First-principles data

K2PbGeBr6 (R3, no. 146) (under an applied pressure of 6 GPa) was studied in PBEsol, where its volume per atom equals 27 Å3/atom.

Zr4CN3 (R-3m) was studied in HSE06, where its volume per atom equals 12 Å3/atom.

Within r2SCAN, La2PtCuN (P4/mmm) is found to have a volume per atom of 20 Å3/atom.

Within SevenNet-0 (machine-learned potential), GeSn2 (P3m1, no. 156) (uniaxial strain ε = +4.5% along [0001]) is found to have a volume per atom of 33 Å3/atom.